* Sc₂TiO₅ in Cmc2₁: r²SCAN shifted to the HSE06 gap static index of refraction (electronic only) 2.01, optical dielectric constant 4.06, refractive index at a wavelength of 589 nm 2.06, birefringence Δn at long wavelengths 0.044, optical anisotropy Δn (589 nm) 0.046, V-number 31